DFT results

Within RPBE, atomic H adsorbed on Ru(0001), with a quarter layer of O in hcp hollows (2×2) (0.99/nm² coverage) is found to have a d<sub>min</sub>(H_ads-Ru_surf) of 1.88 Å.
Within ωB97M-V/C-PCM//B3LYP-D4, the aqueous cleavage of the Si-O bond of Si(OH)2F-OH by HF (3 further explicit waters, etchant at 1 mol/L, associative path) (remark: this method missed its lab check) is found to have a ΔG<sub>RC</sub> relative to isolated reactants (T = 25 °C) of 18.9 kJ/mol, a free energy of TS1 with respect to the isolated reactants at 25 °C (Si–F formation with 2 H transfers) of 47.1 kJ/mol, a free energy of intermediate 1 (adduct) at 25 °C with respect to the separated reactants of 32.8 kJ/mol, a Gibbs free energy of the second intermediate (adduct) relative to the separated reactants at 25 °C of 13.8 kJ/mol, a free energy of the third transition state (Si-O bond breaking) with respect to the isolated reactants at 25 °C of 19.2 kJ/mol and a ΔG(separated reactants → product complex) at 25 °C of -2.1 kJ/mol.
Vacancy-mediated migration of Ni in tetragonal TiAlN<sub>2</sub> in I4<sub>1</sub>/amd, #141 (ordered alloy, substitutional on the N site, paired with a N vacancy) was studied in r2SCAN meta-GGA (remark: this method missed its lab check), where its activation energy for diffusion with a frozen-in vacancy concentration equals 2.63 eV.
Within r²SCAN molecular dynamics, one impact of a neutral 8 eV He atom on pristine W(100) (normal impact, aim point at in-plane distances of 1.21 and 1.58 Å from two outermost-layer W atoms, sample at 0 K, depths referenced to the topmost host atom, negative outward) (remark: one trajectory, not a mean) is found to have an instantaneous slab kinetic energy (t = 92.9 fs) of 0.26 eV.
Vanadium (V, which isn't a vacancy) on In's site in zinc-blende InP in F-43m (in the growth that favours it most, with chemical potentials relative to the elements of -1.57 eV for V and -0.46 eV for In) was studied in r²SCAN+rVV10 with HSE06 band edges (remark: not checked against measurements), where its formation energy (charge +1, Fermi level at VBM) equals 1.37 eV, its formation energy (charge 0, Fermi level at VBM) equals 1.43 eV, its formation energy (charge -1, Fermi level at VBM) equals 3.04 eV and its defect formation energy E^f for a mid-gap Fermi level equals 1.43 eV.
Within r2SCAN meta-GGA, a Zn atom (neighbours O at 1.93, 1.98, 1.98 and 1.99 Å; nearest metal Zn at 2.89 Å; 4.16 Å from the defect) at interstitial H (charge 0; as H on metal; nearest metals Zn at 1.7 Å, Zn at 1.8 Å, Zn at 3.1 Å, Zn at 3.3 Å and Ga at 3.3 Å) in amorphous Ga-Zn oxide (Ga:Zn = 1:5) (remark: a learned potential made the glass; the structure isn't a minimum in HSE06; the isotropic part lacks core polarization; this form is never the stable one in HSE06) is found to have an isotropic ⁶⁷Zn hyperfine coupling constant of -16.6 MHz, a smallest-magnitude principal component of the zinc-67 hyperfine interaction of -13.2 MHz, a principal ⁶⁷Zn hyperfine coupling constant of intermediate magnitude of -16.3 MHz and a largest-magnitude principal component of the zinc-67 hyperfine interaction of -20.2 MHz.
thermal ALD of Al3Ti on Al-terminated Al3Ti(110) from TiCl4, then Al(CH3)3 (doses: 10 Pa for 2 s then 100 Pa for 10 s, with 5 s purges) was studied in a mean-field microkinetic model on rev-vdW-DF2 (worse than guessing on published processes) (remark: this model missed its lab check; saturation is unsure, as dense layers rebuild the surface; no growth of Al3Ti, with solid C favoured; that may be false, as this functional puts deposition too far uphill; not yet steady), where its net Al loading per cycle at T = 300 °C equals 0.00 atoms/nm² and its net Ti loading per cycle at T = 300 °C equals 0.00 atoms/nm².
Within BEEF-vdW on rescaled rev-vdW-DF2 geometries, a single Ge-for-Al substitution 2.1 Å under the mixed Al–Ni termination of NiAl(110) (remark: the same calculation in rev-vdW-DF2 missed its lab check on pure metals) is found to have a substitution energy E<sub>sub</sub> (Ge on the Al site, elemental solid reference states) of 1.00 eV and a ΔE<sub>seg</sub> (this site minus the equivalent site at 4.2 Å depth) of -0.13 eV.